Simulation summary

| Crystal | System | Functional | d_min(Co–C) [Å] | Co–N distance [Å] | Co–S distance [Å] |
|---|---|---|---|---|---|
| gaseous Co(CO)2(NO)(SMe2)⁻ | doublet, in loosely held pieces, anion of: dicarbonyl(dimethyl sulfide)(nitrosyl)cobalt | ωB97X-D3(BJ) | 1.763 | 1.708 | 4.691 |